{"compound": "tetragonal Y3Rh2Ag", "space_group": "P4/mmm, #123", "method": "WC", "volume [Å³/atom]": 20.6}
{"compound": "tetragonal TaSb2", "space_group": "P4/nmm, #129", "method": "GGA-PBEsol", "volume [Å³/atom]": 22.2}
{"compound": "trigonal CsNaMoCl6", "space_group": "P312, #149", "system": "under biaxial strain of -1.2% in the (0001) plane", "method": "r²SCAN", "volume [Å³/atom]": 33.8}
{"compound": "tetragonal Ir4Ru", "space_group": "I4/m, #87", "method": "GGA-PBEsol", "volume [Å³/atom]": 13.9}
{"compound": "rhombohedral MgHgS2", "space_group": "R-3m, #166", "system": "under biaxial strain of +1% in the (0001) plane", "method": "r²SCAN+D3(BJ)", "volume [Å³/atom]": 24.0}
{"compound": "orthorhombic CGeSi6", "space_group": "Amm2, #38", "method": "PET-OMat-S (machine-learned potential)", "volume [Å³/atom]": 17.9}
{"compound": "orthorhombic SnSiGe2", "space_group": "Pmc21, #26", "method": "r²SCAN", "volume [Å³/atom]": 24.7}
{"compound": "monoclinic InSiTe2S", "space_group": "C2, #5", "method": "HSE06+D3(BJ)", "volume [Å³/atom]": 26.4}
{"compound": "Hf2TaZr3N6", "space_group": "R32", "method": "SevenNet-l3i5 (machine-learned potential)", "volume [Å³/atom]": 11.7}
{"compound": "SrCu2In2", "space_group": "I4/mmm", "method": "r²SCAN", "volume [Å³/atom]": 22.0}
{"compound": "monoclinic Cs3RbAu2P2", "space_group": "Pm, #6", "method": "GGA-PBEsol", "volume [Å³/atom]": 32.6}
{"compound": "tetragonal MnIr3", "space_group": "P4/mmm, #123", "method": "r²SCAN", "remark": "not the ground state", "volume [Å³/atom]": 13.9}